Ru replacing Co at the Σ3 (112)[1-10] symmetrical tilt grain boundary in C1 CoSi2, A = 1.04 nm² per solute; RPBE (remark: not checked against measurements); lowest segregation energy, referenced to a substitutional site in bulk CoSi2 (negative values favour segregation) -0.87 eV
Ti_Si at the coincidence-site-lattice interface between Si-terminated CoSi2(111) and bilayer graphene, 1.10 nm² per solute atom, 3:7 coincidence of surface unit cells, 10.9° in-plane rotation, strain in graphene of 0.1% and 0.1%; r2SCAN+rVV10 (remark: not checked against measurements; an idealized interface, with no sites tried inside the graphene); lowest segregation energy, referenced to a substitutional site in bulk CoSi2 (negative values favour segregation) -0.21 eV